Calculated properties

r2SCAN+rVV10 gives wz-ZnO with a cation-site Cd concentration of 50% (zero stress, one Zn24Cd24O48 SQS supercell, best unconstrained minimum-energy path found for switching 48 f.u.) a volume per cation site (at the transition state) of 27.66 Å³, a c/a ratio (at the transition state) of 1.528 and a calculated band gap (at the transition state) of 0.50 eV.

r2SCAN+rVV10 predicts that wz-AlN with a cation-site In concentration of 8.33% ((0001) epitaxial film, -3% biaxial strain, alloy modeled by one Al44In4N48 SQS) has a volume per cation site of 20.54 Å³, a c/a ratio of 1.682, a mean internal parameter u of 0.3728 and a mean in-plane stress (positive if tensile) of -15.6 GPa.

r2SCAN+rVV10 gives vacancy-compensated Dy-doped Pca2₁ ZrO2, Dy on 6.25% of cation sites and vacancies on 1.56% of O sites (stress-free, single Zr30Dy2O63 special quasirandom structure, collective polarization reversal through the Pbcm intermediate with oxygen crossing the cation planes) (remark: 4f levels left out) a volume per cation site (at the transition state) of 33.48 Å³ and a calculated band gap (at the transition state) of 3.61 eV.

r2SCAN+rVV10 gives wurtzite Al0.67Sc0.33N with Si on 6.25% of the cation sites and compensating vacancies on 2.08% of the cation sites (stress-free, one quasi-random Al28Sc16Si3N48 cell) a volume per cation site of 22.90 Å³, a c/a ratio of 1.545 and a mean internal parameter u of 0.3948.